{"compound": "In2O3 (Ia-3) doped with lanthanum to 9.5×10²⁰ cm⁻³ (3.12% of the indium sites)", "system": "neutral dopant in a periodic supercell, site coordinated by 6 O, undoped r2SCAN lattice parameters, site symmetry 2, without SOC", "method": "HSE06 on r2SCAN geometries", "remark": "not checked against measurements; another form is close in energy, and other methods may prefer it", "valence-band shift ΔEv relative to the undoped crystal, aligned at the host cores [eV]": -0.019, "Bloch spectral weight of the VB edge [%]": 96, "La share of the VB edge [%]": 0.5, "ΔEC on doping (host-core aligned) [eV]": 0.115, "spectral weight retained by the conduction band edge [%]": 95, "proportion of the CBM wavefunction residing on La [%]": 0.3}